{"compound": "Sc3AgIn2", "space_group": "P-3m1, no. 164", "system": "Zn_Ag defect, 1 in 6", "method": "r²SCAN", "unit-cell parameter a [angstrom]": 4.957, "cell parameter along the c axis [angstrom]": 12.15, "mean dopant–neighbour distance over the 14 closest atoms [angstrom]": 3.216, "volume change per atom [%]": -0.402}